DFT results

r2SCAN+rVV10 predicts that the surface obtained by adsorbing 7.8 HCl per nm² on the bare (101) face of anatase TiO$_2$ (1.16 nm² cell) (remark: a rebuilt layer, which a real surface needn't reach) has a mean Bader charge after the modification (surface O bonded to 1 H of the added atoms) of -1.23 e and a mean length of the intact back bonds to Ti after the modification (surface O bonded to 1 H of the added atoms) of 1.969 Å.